* Pt-Au-Zn compound PtAuZn in P2/m: r²SCAN mean ε2 over 800–2500 nm (interband only, no Drude term) 26
* C14H28CuN2O12S2 in P-1: r²SCAN+rVV10 elastic tensor component C11 37.3 GPa, elastic tensor component C12 17.3 GPa, elastic tensor component C13 9.1 GPa, elastic tensor component C22 30.3 GPa, elastic tensor component C23 15.3 GPa, elastic tensor component C33 25.9 GPa
* Tl3YbCl6 in P21/c: r²SCAN+rVV10 average QTAIM atomic volume of Tl 30.7 Å³, average QTAIM atomic volume of Yb 13.7 Å³, average QTAIM atomic volume of Cl 32.0 Å³
* Sc-Rh-Au compound Sc3RhAu2 in P4/mmm: r²SCAN ⟨q_Bader⟩(Sc) 1.63 e, ⟨q_Bader⟩(Rh) -1.70 e, ⟨q_Bader⟩(Au) -1.60 e
* Sr-Rh-Sn compound Sr2Rh2Sn in C2/c: r²SCAN elastic tensor component C46 3.8 GPa
* europium iridium phosphide (EuIrP) in P213: r²SCAN orbital-resolved DOS at EF for Eu 5d (eV⁻¹ per Eu atom) 0.14, orbital-resolved DOS at EF for Eu 4f (eV⁻¹ per Eu atom) 1.89, orbital-resolved DOS at EF for Ir 5d (eV⁻¹ per Ir atom) 0.20, orbital-resolved DOS at EF for P 3p (eV⁻¹ per P atom) 0.11
* Sc-Ni-Au compound Sc5NiAu4 in P4/mmm: r²SCAN average QTAIM atomic volume of Sc 11.0 Å³, average QTAIM atomic volume of Ni 22.0 Å³, average QTAIM atomic volume of Au 27.4 Å³
* EuIr2Ge2 in I4/mmm: r²SCAN calculated electronic band gap Eg with SOC included 0.00 eV